Calculated properties

| Crystal | Symmetry | System | Theory | Result | experiment |
|---|---|---|---|---|---|
| SrZnGe | P6_3/mmc, hexagonal | - | DFT (PBE) | density 4.99 g/cm³; energy above competing phases -78 meV/atom; cohesive energy 2.69 eV/atom; states at Fermi level 0.18 per eV per atom | - |
| ZrRu2P2 | I4/mmm | - | DFT (PBE) | density 7.96 g/cm³; energy above competing phases 64 meV/atom; cohesive energy 6.20 eV/atom; states at Fermi level 0.36 per eV per atom | - |
| K4PbO4 | P-42_1c, tetragonal | - | DFT (r2SCAN) | density 4.01 g/cm³; energy above competing phases 29 meV/atom; cohesive energy 3.33 eV/atom | - |
| HoTl3 | Pm-3m, cubic | - | DFT (PBE) | density 11.92 g/cm³; energy above competing phases -15 meV/atom; states at Fermi level 0.51 per eV per atom | - |
| YNi4Sn | F-43m | - | DFT (r2SCAN) | density 8.58 g/cm³; energy above competing phases 41 meV/atom; cohesive energy 4.66 eV/atom; states at Fermi level 0.82 per eV per atom | - |
| Ge3VO8 | Pmmm | - | DFT (r2SCAN) | density 5.83 g/cm³; energy above competing phases 11 meV/atom; cohesive energy 5.27 eV/atom | - |
| Li2TiO3 (lithium metatitanate) | C2/c, monoclinic | - | DFT (r2SCAN) | density 3.54 g/cm³; cohesive energy 5.59 eV/atom | Li2TiO3 (β, C2/c): density = 3.412 g/cm³ (ceramic, biphasic sample, nominal 50 mol% Li2TiO3 in Li4SiO4, XRD Rietveld refinement) |
| ZrNi | I4/m, tetragonal | spin polarisation off | DFT (PBE) | density 7.53 g/cm³; cohesive energy 5.85 eV/atom; states at Fermi level 1.17 per eV per atom | ZrNi (B33 (CrB type), Cmcm): cohesive energy = 5.88 eV per atom |
| Fe2ScO4 | Imma, orthorhombic | - | DFT (PBE) | density 4.65 g/cm³; energy above competing phases 69 meV/atom; cohesive energy 5.76 eV/atom; states at Fermi level 0.84 per eV per atom | - |
| Ni3Cm4O9 | C2/m, monoclinic | - | DFT (r2SCAN) | density 10.57 g/cm³; energy above competing phases 159 meV/atom; cohesive energy 5.88 eV/atom | - |
| Ca2AsBr | R-3m | - | r2SCAN+rVV10 | density 3.51 g/cm³; cohesive energy 4.05 eV/atom | - |
| Pd3Al | Pm-3m, cubic | - | DFT (r2SCAN) | density 9.91 g/cm³; energy above competing phases 50 meV/atom; cohesive energy 4.57 eV/atom; states at Fermi level 0.74 per eV per atom | - |
| KCuHg(CN)3 | R-3m, rhombohedral | - | r2SCAN+rVV10 | density 3.96 g/cm³; energy above competing phases 315 meV/atom; cohesive energy 4.69 eV/atom | - |
| Mo5Sb4 | I4/m, tetragonal | - | DFT (r2SCAN) | density 9.01 g/cm³; energy above competing phases 55 meV/atom; cohesive energy 4.20 eV/atom; states at Fermi level 0.56 per eV per atom | - |
| LaCoO3 (lanthanum cobaltite) | Pnma, orthorhombic | - | DFT (r2SCAN) | density 7.40 g/cm³ | LaCoO3 (perovskite, R-3c): density = 7.3 g/cm³ (from unit-cell volume) |
| Cs2HfF6 (cesium hexafluorohafnate) | Fm-3m, cubic | - | DFT (r2SCAN) | density 4.72 g/cm³; energy above competing phases 32 meV/atom; cohesive energy 5.13 eV/atom | - |
| Heusler V3Al | - | - | DFT (PBE) | density 5.29 g/cm³; energy above competing phases 12 meV/atom; cohesive energy 5.02 eV/atom; states at Fermi level 0.08 per eV per atom | - |
| LiCaBO3 (lithium calcium borate) | P-6c2, hexagonal | - | DFT (r2SCAN) | density 2.58 g/cm³; cohesive energy 5.90 eV/atom | - |
| Ta6AuSn | Pm-3, cubic | - | DFT (PBE) | density 15.81 g/cm³; cohesive energy 6.89 eV/atom; states at Fermi level 1.63 per eV per atom | - |
| TlAuI2 | I4/mcm, tetragonal | - | r2SCAN+rVV10 | density 7.50 g/cm³; cohesive energy 2.62 eV/atom | - |
| Pa2OsSe | R-3m | - | DFT (r2SCAN) | density 12.64 g/cm³; energy above competing phases 24 meV/atom; cohesive energy 6.75 eV/atom; states at Fermi level 1.12 per eV per atom | - |
| W3Re3Be2Si | P-62m, hexagonal | - | DFT (r2SCAN) | density 16.05 g/cm³; cohesive energy 6.64 eV/atom; states at Fermi level 0.451 per eV per atom | - |
| NiAlO2 | R-3m, rhombohedral | - | DFT (r2SCAN) | density 5.03 g/cm³; energy above competing phases 124 meV/atom; cohesive energy 5.72 eV/atom; states at Fermi level 0.21 per eV per atom | - |
| Eu2HF3 | Pn-3m, cubic | - | DFT (r2SCAN) | density 6.23 g/cm³; energy above competing phases 11 meV/atom; cohesive energy 4.78 eV/atom | - |